When zincblende ZnSe in F-43m, #216 is calculated with HSE06@PBE, the calculated energy gap is 2.37 eV. In the lab, it shows a band gap of 2.7 eV (bulk).